{"formula": "InGaZnO₄ in the amorphous state", "case": "O atom (of a hydroxyl; neighbours Zn at 2.02 Å (which has 5 O), Zn at 2.08 Å (4 O), In at 2.39 Å (6 O); H at 0.979 Å; 0.98 Å from the defect) at interstitial H (charge +1; as a hydroxyl; nearest metals Zn at 2.4 Å, Zn at 2.5 Å, Zn at 2.5 Å, In at 2.7 Å and Ga at 2.9 Å), broadening = 1 eV, energy calibrated to expt. ZnO peak", "xc": "r2SCAN with half a core hole", "remark": "not checked against measurements; a learned potential made the glass", "O K-edge σ_abs at peak 1 of 2 [Mb]": 0.99, "O K-edge XAS intensity at the top of peak 2 of 2 (as a cross section) [Mb]": 1.23}